crystal  symmetry  system  functional  result  measured
SnSiO4  P21  -  PBEsol  lattice constant a 5.328 Å; lattice constant b 4.237 Å; lattice constant c 7.808 Å; β of the conventional cell 90.08 °  -
cubic PbCsBr₃  -  -  r²SCAN  lattice constant a 5.936 Å; density 4.602 g/cm³; mean distance to the nearest neighbour 3.214 Å; mean distance from Pb to its 6 nearest neighbours 2.968 Å  a = 5.874 Å (cubic perovskite); PbCsBr3 (orthorhombic, Pnma): density 4.87 g/cm³ (300 K)
ZrHfN₂I₂  R3m  -  PBE+D3(BJ)  lattice constant a 3.690 Å; lattice constant c 31.18 Å; density 7.472 g/cm³; mean distance to the nearest neighbour 2.449 Å; mean spacing of the layers 10.39 Å  -
GaTlSSe  P3m1  iodine at the selenium position (next to 3 Ga), substituted fraction x = 1/8  PBE+D3(BJ)  lattice constant a 3.912 Å; lattice constant c 15.95 Å; mean distance from the doped site to its 3 nearest neighbours 2.814 Å; change in volume per atom 1.912 %  -